PET-OMat-S+D3(BJ) (machine-learned potential) run on Cs2PdH2 in Pnnm finished: formation energy per atom = -0.24 eV/atom